Q: What does PBEsol give for WMoN<sub>2</sub> (10-10) (P-3m1, no. 164) (7.3 Å thick film)?
A: The γ<sub>surf</sub> is 2.3 J m⁻².

Q: What does LDA give for the (11-20) surface of YTaC2 (R-3m) (8.1 Å film)?
A: The γ<sub>surf</sub> is 2.9 J m⁻².

Q: What does PBEsol give for the (101) surface of ZrGeSb (P4/nmm) (6.9 Å film)?
A: The γ<sub>surf</sub> is 1.4 J m⁻².

Q: What does MACE-MPA-0+D3(BJ) (machine-learned potential) give for rutile SnO<sub>2</sub> (100) (7.2 Å thick film)?
A: The γ<sub>surf</sub> is 1.5 J m⁻².

Q: What does LDA give for Ti<sub>2</sub>AgCu (110) (P4mm, no. 99) (4.5 Å thick film) (remark: doubtful: it includes the strain energy of another functional's geometry)?
A: The γ<sub>surf</sub> is 2.0 J m⁻².

Q: What does r2SCAN give for Rb<sub>2</sub>SnF<sub>6</sub> (11-20) (P-3m1, no. 164) (9.3 Å thick film) (remark: doubtful: it includes the strain energy of another functional's geometry)?
A: The γ<sub>surf</sub> is 0.3 J m⁻².

Q: What does revPBE give for IrCuAl<sub>2</sub> (10-10) (P6<sub>3</sub>mc, no. 186) (10.8 Å thick film) (remark: doubtful: it includes the strain energy of another functional's geometry)?
A: The γ<sub>surf</sub> is 1.9 J m⁻².

Task: estimate the BLYP result for Ru<sub>2</sub>Cu<sub>3</sub>Al<sub>5</sub> (110) (C2/m, no. 12) (15.9 Å thick film) (remark: doubtful: it includes the strain energy of another functional's geometry).
Answer: γ<sub>surf</sub> 1.2 J m⁻²

Q: What does r2SCAN give for TaCo<sub>2</sub>Al (110) (P4/mmm, no. 123) (3.9 Å thick film) (remark: doubtful: it includes the strain energy of another functional's geometry)?
A: The γ<sub>surf</sub> is 2.4 J m⁻².

Q: What does PBEsol give for PtInGa (110) (F-43m, no. 216) (4.4 Å thick film)?
A: The γ<sub>surf</sub> is 1.0 J m⁻².

Task: estimate the PBEsol result for the (0001) surface of Au2Ag (P-3m1) (21.1 Å film).
Answer: γ<sub>surf</sub> 0.9 J m⁻²

Task: estimate the PBEsol result for the (100) surface of MnP-type PdSi (Pnma) (8.3 Å film).
Answer: γ<sub>surf</sub> 1.8 J m⁻²

Task: estimate the MACE-MPA-0 (machine-learned potential) result for monoclinic InGaO<sub>3</sub> (001) (11.9 Å thick film).
Answer: γ<sub>surf</sub> 1.3 J m⁻²

Task: estimate the PBE result for the (100) surface of TiFeSb4 (I422) (10.0 Å film).
Answer: γ<sub>surf</sub> 0.6 J m⁻²

Q: What does r2SCAN give for Li<sub>2</sub>AuGa (110) (F-43m, no. 216) (10.9 Å thick film)?
A: The γ<sub>surf</sub> is 0.9 J m⁻².

Task: estimate the PBE result for TiN (110) (8.9 Å thick film) (remark: doubtful: it includes the strain energy of another functional's geometry).
Answer: γ<sub>surf</sub> 2.6 J m⁻²

Task: estimate the PET-OMAD-S (machine-learned potential) result for the (001) surface of KF (Fm-3m) (13.5 Å film).
Answer: γ<sub>surf</sub> 0.2 J m⁻²

Q: What does MACE-MPA-0 (machine-learned potential) give for ZnSiO<sub>3</sub> (001) (C2/m, no. 12) (16.6 Å thick film)?
A: The γ<sub>surf</sub> is 0.7 J m⁻².

Task: estimate the PBE result for Hf<sub>3</sub>ZrCN<sub>3</sub> (11-20) (R3m, no. 160) (8.1 Å thick film).
Answer: γ<sub>surf</sub> 2.9 J m⁻²

Task: estimate the PBE result for BNbO<sub>4</sub> (110) (I4<sub>1</sub>/amd, no. 141) (6.5 Å thick film) (remark: doubtful: it includes the strain energy of another functional's geometry).
Answer: γ<sub>surf</sub> 1.1 J m⁻²

Task: estimate the PBEsol result for SrAuSi<sub>3</sub> (100) (I4mm, no. 107) (6.6 Å thick film).
Answer: γ<sub>surf</sub> 0.9 J m⁻²

Q: What does optB88-vdW give for the (110) surface of CrCo2Si (Fm-3m) (5.9 Å film) (remark: doubtful: it includes the strain energy of another functional's geometry)?
A: The γ<sub>surf</sub> is 2.3 J m⁻².

Task: estimate the PBEsol result for VWCN (11-20) (R3m, no. 160) (6.1 Å thick film) (remark: doubtful: it includes the strain energy of another functional's geometry).
Answer: γ<sub>surf</sub> 2.5 J m⁻²

Q: What does MACE-MPA-0 (machine-learned potential) give for the (010) surface of SiC (Cm) (5.6 Å film)?
A: The γ<sub>surf</sub> is 0.8 J m⁻².
Measurements on SiC (phase not stated) find a mean surface energy of 2.8 J/m² (ceramic).

Task: estimate the PBE result for HfPdSi (010) (Pnma, no. 62) (7.8 Å thick film).
Answer: γ<sub>surf</sub> 2.2 J m⁻²

Task: estimate the MACE-MPA-0+D3(BJ) (machine-learned potential) result for Bi<sub>2</sub>O<sub>2</sub>Se (101) (I4/mmm, no. 139) (7.5 Å thick film).
Answer: γ<sub>surf</sub> 0.7 J m⁻²

Task: estimate the optB86b-vdW result for the (100) surface of Ge2SiC (Pmn21) (9.3 Å film) (remark: doubtful: it includes the strain energy of another functional's geometry).
Answer: γ<sub>surf</sub> 1.5 J m⁻²

Q: What does BLYP give for the (010) surface of GaAl2N3 (Imm2) (18.7 Å film) (remark: doubtful: it includes the strain energy of another functional's geometry)?
A: The γ<sub>surf</sub> is 2.1 J m⁻².

Q: What does PET-OMAD-S (machine-learned potential) give for PbSnSTe (11-20) (R3m, no. 160) (6.5 Å thick film)?
A: The γ<sub>surf</sub> is 0.5 J m⁻².

Q: What does rigid-ion Morse (force field) give for the (100) surface of TiSnO4 (I-4m2) (5.8 Å film)?
A: The γ<sub>surf</sub> is 1.6 J m⁻².

Q: What does LDA give for AgIn (11-20) (P3m1, no. 156) (9.4 Å thick film) (remark: doubtful: it includes the strain energy of another functional's geometry)?
A: The γ<sub>surf</sub> is 0.6 J m⁻².

Task: estimate the PBEsol result for TiSiGe (100) (Fdd2, no. 43) (4.9 Å thick film).
Answer: γ<sub>surf</sub> 1.4 J m⁻²